{"compound": "As2Ga3N", "space_group": "P3m1, no. 156", "method": "DFT-PBEsol", "DOS near E_F (about ±0.2 eV) [states/eV per atom]": 0.100}
{"compound": "Mg3SSe2", "space_group": "Immm", "system": "at 5 GPa", "method": "DFT-HSE06", "calculated E_gap [eV]": 3.0}
{"compound": "CSi4", "space_group": "Imm2, no. 44", "method": "DFT-PBEsol", "average volume per atom [A^3/atom]": 15}
{"compound": "GeF4 (germanium tetrafluoride)", "space_group": "I-43m, no. 217", "system": "at a pressure of 2 GPa", "method": "DD-RSH-CAM", "calculated E_gap [eV]": 13.3}
{"compound": "Hg3S5Se3Zn5", "space_group": "P3m1, no. 156", "system": "(0001)-plane biaxial strain: +2.4%", "method": "DFT-r2SCAN", "average volume per atom [A^3/atom]": 24}
{"compound": "ordered Zr2In0.5Al0.5", "space_group": "P-6m2, no. 187", "method": "r2SCAN+SOC", "average volume per atom [A^3/atom]": 21}
{"compound": "Co6GaSn4Zn", "space_group": "P6/mmm, no. 191", "system": "in the unit cell of Co6ZnGaGe4", "method": "PBEsol+DMFT", "calculated E_gap [eV]": 0.0}
{"compound": "AlGaSTe", "space_group": "P3m1, no. 156", "system": "(0001)-plane biaxial strain: -0.8%", "method": "r2SCAN+D3(BJ)", "calculated E_gap [eV]": 1.1}